DFT results

rev-vdW-DF2 run on the reaction MoH2Cp2* → MoHCp2* + H* on Mo(321) precovered with 10.8 H per nm², 1.67 nm² cell finished: breaking Mo-H bond distance at the TS = 2.14 Å, absolute value of the transition-state imaginary frequency, frozen slab = 237 1/cm, total net Bader charge of the adsorbed species in the TS geometry = -1.28 e, ΔE_ZPE‡ for the forward reaction = -0.05 eV